Calculated properties

Crystal & Space group & System & Method & Remark & Result \\
\hline
gaseous CF2I⁺ & - & cation of: difluoroiodomethyl radical & ωB97M-V//ωB97X-D3(BJ) & - & ground-state spin multiplicity 1 \\
Ni$_2$Si (dinickel silicide) & Pnma, No. 62 & $\mathrm{Co_{Ni}}$, Ni 4c site with nearest-neighbor Si at 2.32 Å & DFT-r2SCAN & not checked against measurements & formation energy relative to that of Co's most stable site (extreme Ni-rich limit, where a native defect costs no energy) 0.28 eV; formation energy relative to that of Co's most stable site (extreme Si-rich limit, where a native defect costs no energy) 0.09 eV; formation energy relative to that of Co's most stable site (chemical potentials midway between their two extremes) 0.09 eV \\